Calculated properties

monoclinic MgCd3Zn2O6 in Pm, Fe-on-Zn substitution (site 1 of 2), on 1 of 4 sublattice sites by DFT (PBEsol) -> substitution energy 0.89 eV
orthorhombic TaTi3Si4 in Cmc2_1 by r2SCAN meta-GGA -> energy of formation -0.73 eV per atom
L12 TaCo3, Pb-on-Ta substitution, on 1 of 8 sublattice sites by DFT-LDA -> density of states within about 0.4 eV of the Fermi level 1.257 states/eV per atom
monoclinic SrAg6Zn6 in C2/m by HSE06 hybrid DFT -> density of states within about 0.4 eV of the Fermi level 0.278 states/eV per atom